Compound, Symmetry, System, Method, Remark, Result
NbWN2Br2, P-6m2, -, PET-OMat-S (machine-learned potential), -, lowest optical phonon at the zone centre (negative if imaginary) -142.1 cm⁻¹
Sr2TiRuO6, P4/mmm, +0.8% equibiaxial strain in (001), GGA-PBEsol, doubtful, net magnetic moment 0.0 μB/atom